Computed values

| crystal | symmetry | system | theory | remark | result | experiment |
|---|---|---|---|---|---|---|
| MgLa2Zn4In3 | C222, #21 | point defect Ge(In) (4-fold site), 1 in 9 | PBEsol | - | N(E) within ~0.4 eV of E_F 0.374 states/eV per atom | - |
| ScAgTe2(001) | P-421m, #113 | 13.7 Å film | PBEsol | - | γ_surf 0.3 J/m^2 | - |
| Nb6C3N | R3, #146 | point defect Ge(C) (site 1 of 3), 1 in 12 | PBEsol | - | ΔE_sub 3.5 eV | - |
| HfTi2SiO8 | P2/m, #10 | neutral point defect Si(Ti), 48-atom cell | HSE06 | - | theoretical maximum gap around the Fermi energy 3.349 eV; theoretical gap between the highest occupied and lowest unoccupied levels 3.349 eV | - |
| PtNiO2(11-20) | R-3m, #166 | 4.3 Å film | HSE06 | not the ground state | N(E) within ~0.2 eV of E_F 0.132 states/eV per atom; spin polarization around the Fermi energy 54.71 %; max. atomic spin moment m_s 1.546 μB | - |
| PtGaGe(110) | F-43m, #216 | 6.3 Å film | r²SCAN+SOC | doubtful | N(E) within ~0.2 eV of E_F 0.367 states/eV per atom | - |
| Mg9La16Y2 | C2/m | close pair | HISS | - | N(E) within ~0.4 eV of E_F 0.935 states/eV per atom | - |
| CdZn4Se3Te2(010) | Imm2, #44 | 6.3 Å film | vdW-DF-C09 | - | theoretical minimum direct band gap 1.384 eV | - |
| CdHgZnSe3 | P1, #1 | neutral point defect V(Zn) (site 1 of 2), 24-atom cell | r²SCAN0 | - | theoretical maximum gap around the Fermi energy 1.337 eV; theoretical gap between the highest occupied and lowest unoccupied levels 0.000 eV | - |
| GdLa2O3 | P-3m1 | (10-10) surface, 12.2 Å film | r2SCAN | - | γ_surf 1.1 J/m^2 | - |
| CeAgAs2(100) | P4/nmm, #129 | 4.0 Å film | PBEsol | - | γ_surf 1.2 J/m^2 | - |
| Sb2SeTe2 | P-1 | sheet, 2 layers | MS1 | - | EA 4.5 eV | - |
| HfTiSnSe3S3 | Cm, #8 | - | PET-OMat-S+D3(BJ) (machine-learned potential) | - | bulk modulus K 38 GPa | - |
| YPt3P | I4mm | - | HSE06 | - | N(E) within ~0.2 eV of E_F 0.270 states/eV per atom | - |
| Ba2HfO4 | I4/mmm | (001) surface, 20.0 Å film | MACE-MPA-0 (machine-learned potential) | - | γ_surf 0.5 J/m^2 | - |
| Te | Pm-3m | (001) surface, 9.5 Å film | OFR2 | doubtful | electron work function 4.4 eV | Te (amorphous): work function = 4.95 eV |
| CoPt2Cu4 | Immm | (100) surface, 5.3 Å film | r2SCAN | - | γ_surf 2.0 J/m^2 | - |
| Ag5Al7 | P2/m, #10 | point defect Si(Al) (next to 7 Ag and 5 Al), 1 in 14 | HSE06 | - | ΔE_sub 0.7 eV | - |
| Cu2SnS3 | Imm2 | - | r2SCAN | - | Hill shear modulus 29.62 GPa; Young's modulus (Voigt–Reuss–Hill average) 78.47 GPa; polycrystalline Poisson's ratio ν (Hill average) 0.325; longitudinal sound speed in the polycrystalline material 4.908 km/s; aggregate shear-wave velocity V_S 2.501 km/s; Debye temperature Θ_D from the average sound velocity 307.4 K | Cu2SnS3 (high-temperature cubic, F-43m): longitudinal speed of sound = 4.95 km/s (polycrystal, ultrasonic); Cu2SnS3 (phase not stated): Debye temperature = 214 K |
| Fe2Ge | - | slab model of the (110) surface, about 11 Å thick | HSE06 | - | N(E) within ~0.2 eV of E_F 0.351 states/eV per atom; spin polarization around the Fermi energy -17.12 %; max. atomic spin moment m_s 3.093 μB | - |
| Ca2CdSb2 | Cmc21 | (010) surface, 8.6 Å film | HSE12+SOC | - | theoretical bandgap 1.1 eV | - |
| Y2Sc3In2N7 | I4mm | O substituting for N (next to 5 Sc and 1 Y), 14.3% O | r2SCAN | - | unit cell dimension a 3.317 Å; cell parameter along the c axis 32.41 Å; average of the 6 shortest interatomic distances from the doping site 2.333 Å; volume change per atom -0.560 % | - |
| 4Hb-TaSe2 | - | point defect P(Se) (site 1 of 2), 1 in 24 | BEEF-vdW | - | N(E) within ~0.4 eV of E_F 0.550 states/eV per atom | - |
| Zr2Ni2Sn(100) | P42/mnm, #136 | 14.0 Å film | vdW-DF | doubtful: it includes the strain energy of another functional's geometry | γ_surf 1.8 J/m^2 | - |
| TiV5Sn2O2 | Amm2, #38 | - | r2SCAN | - | cell volume per atom 14 A^3/atom | - |
| AgTlO2(11-20) | R-3m, #166 | 8.6 Å film | PBEsol | - | VBM depth below vacuum 5.3 eV | - |
| PdNiGe | P4/nmm, #129 | point defect Si(Ge), 1 in 8 | vdW-DF3-opt1 | - | ΔE_sub -0.5 eV | - |
| BiNO4 | Aem2, #39 | 2D sheet, 1 layer | HSE06+D3 | - | cleavage energy 0.2 J/m^2 | - |
| Ba4Au5Ge3 | Cm, #8 | neutral point defect V(Au) (next to 3 Ge), 36-atom cell | PBEsol | - | N(E) within ~0.4 eV of E_F 0.421 states/eV per atom | - |
| Sc4IrZn3 | P4/mmm, #123 | neutral point defect V(Ir), 32-atom cell | HSE06 | - | N(E) within ~0.4 eV of E_F 0.445 states/eV per atom | - |
| Ba2SeTe(110) | P4/mmm, #123 | 6.8 Å film | HSE06 | - | theoretical minimum direct band gap 2.777 eV | - |
| BaSrCrNbO6 | F-43m, #216 | - | r2SCAN | not the ground state | electron band mass 0.61 m0 | - |